Computed values

At the DD-RSH-CAM level, the Ru_i defect in wurtzite AlN [P63mc, #186] (remark: a lower state may be missing; this method missed its lab check on levels) shows a ZPL (h⁺ capture at q = +1) of 3.89 eV, a lattice relaxation energy for hole capture by the +1 charge state of 1.49 eV, a mean energy of the phonons coupled to hole capture by a centre of charge +1 of 61 meV, a classical hole capture barrier from the configuration coordinate diagram (initial charge +1) of 0.97 eV, a photoluminescence peak energy for radiative recombination of a valence-band hole with the defect in charge state +1 of 2.40 eV and a PL FWHM (300 K, hole capture, initial charge +1) of 0.78 eV.
According to HSE06, the Cr_Ga defect in zinc blende GaAs [F-43m, #216] (remark: this method missed its lab check on levels) has a zero-phonon line for electron capture in charge state 0 of 0.72 eV, a dFC (electron capture, initial charge state 0) of 0.16 eV, a mean phonon energy ħω for electron capture at q = 0 of 23 meV, a lower limit on the Huang–Rhys factor for electron capture by a center of charge 0 of 6.9, a configuration-coordinate crossing-point barrier for electron capture by the 0 charge state of 0.48 eV and a photoluminescence peak energy for radiative recombination of a conduction-band electron with the defect in charge state 0 of 0.56 eV.
At the DD-RSH-CAM level, the La_Ge defect in zinc blende Ge0.5Si0.5 [F-43m, #216] (remark: not converged with the cell's size; a charge may not be stable; this method missed its lab check on levels) shows a zero-phonon line for electron capture in charge state 0 of 0.61 eV, a dFC (electron capture, initial charge state 0) of 0.19 eV, a mean phonon energy ħω for electron capture at q = 0 of 23 meV, a lower limit on the Huang–Rhys factor for electron capture by a center of charge 0 of 8.3, a configuration-coordinate crossing-point barrier for electron capture by the 0 charge state of 0.23 eV and a photoluminescence peak energy for radiative recombination of a conduction-band electron with the defect in charge state 0 of 0.42 eV.
According to DD-RSH-CAM, Fe on Zr's site in monoclinic ZrO2 [P21/c] (remark: this method missed its lab check on levels) has a ZPL (h⁺ capture at q = -2) of 4.45 eV, a lattice relaxation energy for hole capture by the -2 charge state of 1.09 eV, a mean energy of the phonons coupled to hole capture by a centre of charge -2 of 71 meV, a lower-bound Huang-Rhys factor for capture of a hole by the defect with charge -2 of 15.3, a classical hole capture barrier from the configuration coordinate diagram (initial charge -2) of 2.58 eV and a photoluminescence peak energy for radiative recombination of a valence-band hole with the defect in charge state -2 of 3.36 eV.
According to r²SCAN+rVV10 with HSE06 band edges, Li on Mo's site in 2H-MoS2 [P63/mmc] (remark: a lower state may be missing) has a ZPL (h⁺ capture at q = -2) of 0.95 eV, a lattice relaxation energy for hole capture by the -2 charge state of 0.06 eV and a PL FWHM (300 K, hole capture, initial charge -2) of 0.13 eV.
According to DD-RSH-CAM, the Ta_C defect in 4H-SiC [P63mc, #186] (at the 2a Wyckoff position with 4 Si nearest neighbours, average distance 1.89 Å) has a zero-phonon line for electron capture in charge state +2 of 1.91 eV, a dFC (electron capture, initial charge state +2) of 0.36 eV, a mean phonon energy ħω for electron capture at q = +2 of 63 meV, a configuration-coordinate crossing-point barrier for electron capture by the +2 charge state of 1.71 eV, a photoluminescence peak energy for radiative recombination of a conduction-band electron with the defect in charge state +2 of 1.56 eV and a free-to-bound emission linewidth at 300 K (electron capture in charge state +2) of 0.38 eV.
At the r²SCAN with HSE06 band edges level, the Zr_Y defect in YAG (Y3Al5O12) (remark: this method missed its lab check on levels) shows a ZPL (h⁺ capture at q = 0) of 4.97 eV, a lattice relaxation energy for hole capture by the 0 charge state of 0.95 eV, a mean energy of the phonons coupled to hole capture by a centre of charge 0 of 73 meV, a lower-bound Huang-Rhys factor for capture of a hole by the defect with charge 0 of 13.0, a classical hole capture barrier from the configuration coordinate diagram (initial charge 0) of 4.26 eV and a PL FWHM (300 K, hole capture, initial charge 0) of 0.66 eV.
According to HSE06, the Pb_B defect in h-BN [P63/mmc, #194] (remark: this method missed its lab check on levels) has a zero-phonon line for electron capture in charge state 0 of 3.38 eV, a dFC (electron capture, initial charge state 0) of 0.60 eV, a mean phonon energy ħω for electron capture at q = 0 of 97 meV, a configuration-coordinate crossing-point barrier for electron capture by the 0 charge state of 3.21 eV, a photoluminescence peak energy for radiative recombination of a conduction-band electron with the defect in charge state 0 of 2.78 eV and a free-to-bound emission linewidth at 300 K (electron capture in charge state 0) of 0.58 eV.
According to DD-RSH-CAM, the Cl_i defect in ordered In0.125Al0.875N [Cm, #8] (ordered phase of the alloy) (remark: a lower state may be missing; not converged with the cell's size; a charge may not be stable; this method missed its lab check on levels) has a ZPL (h⁺ capture at q = -1) of 3.72 eV, a lattice relaxation energy for hole capture by the -1 charge state of 0.99 eV, a mean energy of the phonons coupled to hole capture by a centre of charge -1 of 68 meV, a lower-bound Huang-Rhys factor for capture of a hole by the defect with charge -1 of 14.5, a classical hole capture barrier from the configuration coordinate diagram (initial charge -1) of 1.88 eV and a photoluminescence peak energy for radiative recombination of a valence-band hole with the defect in charge state -1 of 2.73 eV.
At the DD-RSH-CAM level, the Ga_C defect in cubic diamond (C) (remark: this method missed its lab check on levels) shows a zero-phonon line for electron capture in charge state 0 of 4.34 eV, a dFC (electron capture, initial charge state 0) of 0.21 eV, a mean phonon energy ħω for electron capture at q = 0 of 139 meV, a lower limit on the Huang–Rhys factor for electron capture by a center of charge 0 of 1.5, a configuration-coordinate crossing-point barrier for electron capture by the 0 charge state of 20.57 eV and a photoluminescence peak energy for radiative recombination of a conduction-band electron with the defect in charge state 0 of 4.13 eV.
At the DD-RSH-CAM level, the Sb_Al defect in Al7BN8 [Cm, #8] (atomically ordered alloy, substitution at the 4b Wyckoff site, 4 neighbouring N atoms, average site–N distance 1.90 Å) (remark: a charge may not be stable) shows a ZPL (h⁺ capture at q = +1) of 3.38 eV, a lattice relaxation energy for hole capture by the +1 charge state of 1.42 eV, a mean energy of the phonons coupled to hole capture by a centre of charge +1 of 71 meV, a lower-bound Huang-Rhys factor for capture of a hole by the defect with charge +1 of 20.0, a classical hole capture barrier from the configuration coordinate diagram (initial charge +1) of 0.68 eV and a photoluminescence peak energy for radiative recombination of a valence-band hole with the defect in charge state +1 of 1.96 eV.
According to DD-RSH-CAM, Au on W's site in 2H-WSe2 [P63/mmc] has a ZPL (h⁺ capture at q = -1) of 0.87 eV, a lattice relaxation energy for hole capture by the -1 charge state of 0.06 eV, a photoluminescence peak energy for radiative recombination of a valence-band hole with the defect in charge state -1 of 0.82 eV and a PL FWHM (300 K, hole capture, initial charge -1) of 0.13 eV.
At the r²SCAN with HSE06 band edges + a polaron self-interaction correction level, the Mg_Hf defect in hafnon (HfSiO4) (remark: a charge may not be stable) shows a zero-phonon line for electron capture in charge state -1 of 5.69 eV, a dFC (electron capture, initial charge state -1) of 1.24 eV, a mean phonon energy ħω for electron capture at q = -1 of 79 meV, a lower limit on the Huang–Rhys factor for electron capture by a center of charge -1 of 15.7, a configuration-coordinate crossing-point barrier for electron capture by the -1 charge state of 4.01 eV and a free-to-bound emission linewidth at 300 K (electron capture in charge state -1) of 0.77 eV.
At the HSE06 level, the Ta_Cd defect in wurtzite CdS shows a zero-phonon line for electron capture in charge state +3 of 1.25 eV, a dFC (electron capture, initial charge state +3) of 0.38 eV, a mean phonon energy ħω for electron capture at q = +3 of 39 meV, a lower limit on the Huang–Rhys factor for electron capture by a center of charge +3 of 9.8, a configuration-coordinate crossing-point barrier for electron capture by the +3 charge state of 0.49 eV and a photoluminescence peak energy for radiative recombination of a conduction-band electron with the defect in charge state +3 of 0.87 eV.
According to r²SCAN with HSE06 band edges, the Al_Cu defect in Cu2O [Pn-3m, #224] has a ZPL (h⁺ capture at q = 0) of 1.21 eV, a lattice relaxation energy for hole capture by the 0 charge state of 0.05 eV and a PL FWHM (300 K, hole capture, initial charge 0) of 0.13 eV.
According to r²SCAN with HSE06 band edges, the Ca_Si defect in β-Si3N4 has a zero-phonon line for electron capture in charge state -1 of 3.56 eV, a dFC (electron capture, initial charge state -1) of 1.04 eV and a free-to-bound emission linewidth at 300 K (electron capture in charge state -1) of 0.76 eV.